Computed values

* lead(II) zirconate [Pbam], +3% biaxial (001) strain at constant perpendicular cell length: DD-PBE0 calculated electronic band gap 3.97 eV